Calculations on NH₃_ad on the molybdenum (110) facet already bearing Cp ligands at a surface density of 2.3 nm⁻² (slab area 1.75 × 10⁻¹⁴ cm² per cell) with optB88-vdW//rev-vdW-DF2 (remark: the same calculation in rev-vdW-DF2 missed its lab check on clean surfaces; the clean surface's cell may differ in width) yield a weakening of adsorption relative to the clean surface (positive if weaker) of 0.23 eV. Calculations on the reaction CH2OH* → CHOH* + H* on Si-terminated NiSi2(111) with rev-vdW-DF2 (remark: this method missed its lab check) yield an energy barrier for the surface reaction from the adsorbed initial state of 1.45 eV. Calculations on H loss from cyclo[CH₂CH₂CH₂CH₂CH₂CH₂CH₂CH]* to the surface, giving cyclo[CH₂CH₂CH₂CH₂CH₂CH₂CHCH]* + H*, on Cu(111) with r²SCAN+rVV10//rev-vdW-DF2 (remark: not checked against measurements) yield a reaction energy E_rxn, non-interacting separate adsorbates of -0.34 eV. Calculations on interstitial N (Nᵢ) in TiAl₃ (I4/mmm, tetragonal) (N incorporated from NH₃ with loss of H₂, at its preferred site coordinated to 4 Al and 2 Ti) with PBEsol on rescaled r²SCAN geometries (remark: not checked against measurements) yield a solution energy E_sol excluding zero-point energy of 0.14 eV and a heat of solution with the ZPE correction calculated in r2SCAN of -0.28 eV.